Calculations on the initial uptake of tricarbonyl(cycloheptatriene)molybdenum after the inhibitor ethanol (100 Pa; a full layer wherever it stays) on clean Mo(110) vs. a-Si₃N₄, σ(NH₂) = 4.3 nm⁻², σ(NH) = 4.3 nm⁻² (precursor at 10 Pa) with transition-state theory on r²SCAN+rVV10 (no better than guessing on published processes) (remark: this method missed its lab check on sticking probabilities; first steps on ideal surfaces, not a film's selectivity; one patch of a glass that a learned potential made; the slab has a lower form; this approach missed its lab check on selectivity; uptake on Mo(110) is rough; uptake on Si3N4 is rough) yield a log10 of the ratio of the uptake rate on Mo(110) to that on Si₃N₄ at 150 °C of -6.7, a log10 of the ratio of the uptake rate on Mo(110) to that on Si₃N₄ at 250 °C of -5.8 and a log10 of the ratio of the uptake rate on Mo(110) to that on Si₃N₄ at 350 °C of -5.3.